Simulation summary

crystal & space group & case & method & electron affinity (EA) [eV] \\
\hline
monoclinic LiBiCl₄ & C2/m & ultrathin sheet, 3-layer-thick film & PBE+D3(BJ) & 4.6 \\
trigonal SnGe₂SeTe₂ (112̄0) surface & P3m1 & 8.5 Å thick & LDA & 4.3 \\